Compound	Functional	ε_inf
columbite MgNb2O6	DFT (PBEsol)	4.94